DFT results

| compound | symmetry | case | functional | V/N [A^3/atom] |
|---|---|---|---|---|
| GdCu2 | Imma | - | r2SCAN meta-GGA | 18 |
| hafnium zirconium tantalum selenide HfZrTaSe6 | P3m1 | ε_biax = +0.5% in the (0001) plane | r²SCAN+D3(BJ) | 24 |